We ran GGA-PBEsol on the (10-11) face of PtCu6 (R-3m) (3.5 Å thick layer) (remark: doubtful) and found that its density of states within about 0.2 eV of the Fermi energy is 0.269 states/eV per atom.